At the DFT-HSE06 level, ZnTe shows an isotropic on-site force constant of Te of 7.5 eV/Å².